Calculated properties

compound, space group, case, functional, remark, result
Y3CuAl3, P-1, "Ga atom occupying an Al lattice site (Ga_Al) (next to 2 Al), 1 out of 12", DFT (r2SCAN), -, cell parameter a 4.403 angstrom; lattice constant b 5.803 angstrom; cell parameter along the c axis 13.61 angstrom; average distance from the impurity site to the 2 nearest atoms 2.610 angstrom; volume change per atom -0.577 %
Be12Pd, I4/mmm, -, v2-sregTM, -, density of states N(E) averaged over approximately E_F ± 0.4 eV 0.162 states/eV per atom
YLu7C3N, Cm, -, r²SCAN+SOC, -, density of states N(E) averaged over approximately E_F ± 0.4 eV 0.525 states/eV per atom
Sc3As2Te, P6_3/mmc, "neutral As monovacancy (V_As), 48-atom supercell", DFT (LDA), -, density of states N(E) averaged over approximately E_F ± 0.4 eV 0.390 states/eV per atom
zinc metavanadate (110) surface, Amm2, film thickness 5.6 Å, PBEsol+U, -, E_vac − E_CBM 5.28 eV
Sn3Si2, Cm, "neutral Sn monovacancy (V_Sn) (site 5 of 6), 30-atom supercell", r²SCAN+SOC, -, density of states N(E) averaged over approximately E_F ± 0.4 eV 0.229 states/eV per atom
LaTa2Ge2C, P4/mmm, -, DFT (r2SCAN), -, cell parameter a 4.312 angstrom; cell parameter along the c axis 5.870 angstrom; density 10.01 g/cc; average nearest-neighbor distance ⟨d_NN⟩ 2.404 angstrom; mean bond length at the Ge site for 5-fold coordination 2.689 angstrom
TiMoSe4, C2/m, "two-dimensional crystal, 2 monolayers", rVV10, -, work function Φ 5.74 eV
Cu3AgZn2Si2S8, P1, -, DFT (PBEsol), -, m_h* (harmonic average over directions) 0.643 m₀; mixing energy relative to Cu2ZnSiS4 and Ag2ZnSiS4 in the Pmn21 structure 7.659 meV atom⁻¹
SnGe4Se4Te, R3m, "(11-20) surface, 4.0 Å film", DFT (r2SCAN), -, E_vac − E_CBM 3.89 eV
CdInSbSe, -, "slab model of the (11-20) surface, ~9 Å thick, indexed on the ordered crystal's axes, outermost Sb replaced by P", HISS+SOC, -, E_vac − E_CBM 3.98 eV
FrInO2, I-42d, -, HISS, -, calculated lowest direct band-gap energy E_dir 3.908 eV
TaRh6Pt5 (010) surface, Cmmm, film thickness 11.6 Å, r²SCAN+SOC, doubtful: it includes the strain energy of another functional's geometry, surface formation energy 2.18 J/m^2
TiW2NbO8 (010) surface, Cmmm, film thickness 10.3 Å, hybrid DFT (HSE06), -, calculated VBM–CBM gap 0.00 eV
YFePdSi2, I-4m2, -, DFT (r2SCAN), doubtful: it includes the strain energy of another functional's geometry, formation energy -0.71 eV atom⁻¹
Li2SrSe2, P-3m1, "neutral Sr monovacancy (V_Sr), 30-atom supercell", PBEsol0, -, calculated widest band gap in the vicinity of the Fermi level 3.512 eV; calculated E_gap (HOMO-LUMO) 0.000 eV
Ba3Au (11-20) surface, R-3m, film thickness 6.9 Å, hybrid DFT (HSE06), -, calculated VBM–CBM gap 0.00 eV
Zn4S2SeTe, I-4, "neutral Li interstitial, 32-atom cell", DFT (LDA), -, calculated widest band gap in the vicinity of the Fermi level 1.271 eV; calculated E_gap (HOMO-LUMO) 0.000 eV
In5P3AsSb, Cm, "neutral O interstitial (O_i), 30-atom simulation cell, with respect to the elemental phases", MACE-MPA-0 (machine-learned potential), -, ΔE_f -1.72 eV
MgHgGePbP4, I-4, -, MACE-MPA-0 (machine-learned potential), -, formation energy -0.02 eV atom⁻¹
Heusler NbCo2Al, -, "neutral Co-on-Nb antisite defect (Co_Nb), 32-atom supercell", hybrid DFT (HSE06), -, density of states N(E) averaged over approximately E_F ± 0.4 eV 0.253 states/eV per atom; M_tot per cell 20.12 μB; maximum spin magnetic moment on a single atom 2.340 μB
Mg2La3In (110) surface, P4/mmm, film thickness 11.0 Å, HISS, doubtful: it includes the strain energy of another functional's geometry, surface formation energy 0.83 J/m^2
CsIn5S8, C2/m, "neutral S monovacancy (V_S) (site 4 of 4), 28-atom supercell", hybrid DFT (HSE06), -, calculated widest band gap in the vicinity of the Fermi level 1.906 eV; calculated E_gap (HOMO-LUMO) 1.906 eV
Si4C, C2/m, "neutral C monovacancy (V_C), 30-atom supercell", WC, -, density of states N(E) averaged over approximately E_F ± 0.4 eV 0.182 states/eV per atom